TaN (tantalum(III) nitride) in I4$_{1}$md, tetragonal by HSE -> theoretical smallest direct gap 1.432 eV
TaRh$_{2}$Al, (110)-oriented film, around 10 angstroms thick, outermost aluminum swapped out for indium by HSE -> theoretical energy band gap 0.0 eV